Calculated properties

MS-PBEl predicts that BaAgF6 [C2/m] has a density of states N(E) averaged over approximately EF ± 0.2 eV of 0.374 states/eV per atom.
LDA predicts that AuNiBi2 [P-3m1, #164] has a density of states N(E) averaged over approximately EF ± 0.2 eV of 0.474 states/eV per atom and a Fermi-surface average of vF of 6.167 10⁵ m/s.
r²SCAN gives the (10-10) Cu3Sn surface [P6_3/mmc, #194] (9.5 Å thick) (remark: doubtful) a density of states N(E) averaged over approximately EF ± 0.2 eV of 0.357 states/eV per atom.
PBEsol predicts that the (0001) Au3SnBi3 surface [R-3, #148] (11.3 Å thick) (remark: doubtful) has a density of states N(E) averaged over approximately EF ± 0.2 eV of 0.508 states/eV per atom.
MGGAC predicts that the (100) Co3Ga surface [I4/mmm, #139] (7.2 Å thick) has a density of states N(E) averaged over approximately EF ± 0.2 eV of 0.531 states/eV per atom, a spin polarisation of the electronic states near the Fermi level of -36.02 % and a largest on-site spin moment of 1.905 μB.
HSE06 gives the (010) IrPdGe2 surface [Pmn2_1, #31] (11.1 Å thick) a density of states N(E) averaged over approximately EF ± 0.2 eV of 0.327 states/eV per atom.
HSEsol gives the (110) Mn3Ni2 surface [P4/mmm, #123] (7.8 Å thick) a density of states N(E) averaged over approximately EF ± 0.2 eV of 0.293 states/eV per atom and a largest on-site spin moment of 4.428 μB.
LDA (VWN) predicts that the (11-20) surface of Zr2In [P63/mmc] (10.0 Å film) has a density of states N(E) averaged over approximately EF ± 0.2 eV of 1.280 states/eV per atom.
HSE12s gives the (11-20) MnFe2Ni surface [P3m1, #156] (6.1 Å thick) a density of states N(E) averaged over approximately EF ± 0.2 eV of 0.288 states/eV per atom, a spin polarisation of the electronic states near the Fermi level of -0.52 % and a largest on-site spin moment of 4.475 μB.
HSEsol predicts that the (100) surface of Zr2Mo3Ge4 [P21/c] (12.8 Å film) has a density of states N(E) averaged over approximately EF ± 0.2 eV of 0.486 states/eV per atom.
r²SCAN predicts that the (100) TaNi7As2 surface [I4/mmm, #139] (5.5 Å thick) has a density of states N(E) averaged over approximately EF ± 0.2 eV of 0.761 states/eV per atom.
r²SCAN gives the (110) Ta4Nb2C5 surface [C2/m, #12] (9.0 Å thick) a density of states N(E) averaged over approximately EF ± 0.2 eV of 0.465 states/eV per atom.